First-principles data

IrMoO5 (space group Amm2), (010) surface, 3.9 Å film by DFT (r2SCAN) => work function Φ 5.78 eV
WAs₂ (tungsten diarsenide) (space group C2/m, monoclinic), (100) facet, t_film = 8.0 Å by DFT-PBEsol => work function Φ 4.67 eV
PdHfSi(010) (space group Pnma, orthorhombic), t_film = 9.7 Å by HSE03 (remark: doubtful: the step to a band edge, which was taken from another method's bands, may not hold here) => work function Φ 4.48 eV
Ru₂YSi₂(100) (space group I4/mmm, tetragonal), t_film = 8.3 Å by DFT (r2SCAN) => work function Φ 4.45 eV
Mo₂Ta₂CN(100) (space group I4̄m2, tetragonal), t_film = 6.5 Å by DFT-PBE => work function Φ 3.70 eV
L10 CuNi (space group P4/mmm), (110) surface, 5.2 Å film by DFT (r2SCAN) => work function Φ 4.88 eV
ordered Sn₀.₅Ge₀.₅Sb₂Te₄, Pb at the Sb position (Pb_{Sb}) (site 3 of 4) in a sheet, 25% Pb-doped by DFT-PBEsol (remark: doubtful) => work function Φ 4.81 eV
Zr₃Nb₂HfC₃N₃(101̄0) (space group P31m, trigonal), t_film = 4.8 Å by DFT-PBE => work function Φ 3.51 eV